Simulation summary

Within QSGW with the vertex, SnNb2O6 in C2/c (on the r2SCAN structure) is found to have a calculated direct gap E_g^dir of 3.47 eV.

potassium red bronze (KMo3O9) was studied in PBE0, where its calculated direct gap E_g^dir equals 1.75 eV.

Nd2Te3 in Pnma (on the r2SCAN+rVV10 structure) was studied in HISS (remark: 4f levels left out), where its calculated direct gap E_g^dir equals 0.55 eV. When Nd2Te3 (Th3P4 type, I-43d) is measured, the band gap is 0.6 eV.

CsGeI3 in R3m (on the r2SCAN+rVV10 structure) was studied in PBE0, where its calculated direct gap E_g^dir equals 1.56 eV. Experiment gives it a band gap of 1.6 eV.